Computed values

ordered Al₀.₂₅In₀.₇₅Sb in P-43m, no. 215 was studied in HSE (remark: doubtful: it includes the strain energy of another functional's geometry), where its ΔH_mix relative to InSb (F-43m) and AlSb (F-43m) equals 5.142 meV per atom.
Within RPA@PBEsol, MoCuFeAl in P4mm, no. 99 (remark: doubtful: it includes the strain energy of another functional's geometry) is found to have a formation energy from the elements of -0.04 eV per atom.
Within r²SCAN, Cd₆S₃Se₂Te in P31m, no. 157 is found to have a hole eff. mass (directional harmonic avg.) of 0.312 m_e.
Within r²SCAN, delafossite CuAlO2 in R-3m is found to have a calculated density of 5.140 g/cm3, an avg. NN distance rNN of 1.872 Å and an average nearest-neighbor distance around Al (CN = 6) of 1.904 Å. When it is measured, the density is 5.104 g/cm³ (rhombohedral, X-ray).
YPt6Sb in P4/mmm was studied in WC, where its N(E) within ~0.2 eV of EF equals 0.436 states/eV per atom.
Cd₄SSe₂Te in Cm, no. 8 was studied in HSE, where its calculated density equals 5.396 g/cm3, its avg. NN distance rNN equals 2.629 Å, its lattice constant a equals 14.49 Å, its b lattice parameter equals 4.374 Å, its c-axis lattice parameter equals 7.569 Å and its lattice angle β of the conventional cell equals 100.2 degrees.
Within GGA-PBEsol, PtNi₃O₆ in R3, no. 146 is found to have a lowest zone-centre optic mode frequency (negative when imaginary) of 178.6 cm-1.
Within rMS-RPBEl, NbMoPtAl₅ in Pmm2, no. 25 is found to have a formation energy from the elements of -0.49 eV per atom.